First-principles data

Q: What does HSE06 give for PbCd5Se6 [C2/m]?
A: The mean atomic volume is 24.0 Å^3/atom.